Computed values

InAl4Sb4As (space group R3m)
functional: r2SCAN+rVV10
computed Eg: 0.83 eV

half-Heusler HfIrBi (space group F-43m)
functional: r²SCAN
computed Eg: 0.00 eV

rhenium boride Re3B4 (space group Cmcm)
functional: r²SCAN
rigidity modulus: 264 GPa
Young's modulus E: 634 GPa

lithium cobalt nitride Li2CoN (space group P21/c)
functional: r²SCAN
theoretical density: 3.33 g/cm3
energy above the convex hull of competing phases: 7 meV atom⁻¹
crystal binding energy relative to isolated atoms: 3.54 eV per atom

tantalum beryllium silicide Ta3Be2Si (space group Cmcm), (113) facet
functional: DFT-LDA
surface energy γ: 3.12 J/m2

BaSr4Si2Se4 (space group P21/m)
functional: r²SCAN
theoretical density: 4.18 g/cm3
energy above the convex hull of competing phases: 40 meV atom⁻¹
crystal binding energy relative to isolated atoms: 4.42 eV per atom

titanium gallium oxide Ti6Ga2O (space group Fm-3m), (110) facet
functional: r²SCAN
surface energy γ: 2.19 J/m2

Mg4ZnO5 (space group C2/c)
functional: HSE
magnetization M: 0.00 μB per atom

KW2O4F5 (space group C2/c)
functional: HSE06+D3
computed smallest direct gap: 5.54 eV
computed band gap in the presence of spin-orbit coupling: 4.42 eV
theoretical density: 4.96 g/cm3
energy above the convex hull of competing phases: 36 meV atom⁻¹

Co2ZrIn (space group Fm-3m)
functional: r²SCAN
formation energy per atom: -0.30 eV per atom

magnesium titanium nitride Mg4Ti7N12 (space group C2)
functional: HSE
computed smallest direct gap: 1.97 eV

MgAlBO4 (space group Pnma)
functional: HSE
magnetization M: 0.00 μB per atom